Computed values

r²SCAN gives amorphous Fe-B-Mo (24 at.% B and 11 at.% Mo, balance Fe) (remark: a learned potential made the glass) a ρ of 7.646 g cm⁻³, an average coordination number of 12.16, an average bond length d_avg of 2.483 Å and a per-atom formation energy of 0.049 eV per atom.
r²SCAN predicts that amorphous Al26Si13.2B2.1O39.4N19.4 (remark: a learned potential made the glass) has a static relative permittivity of 8.451.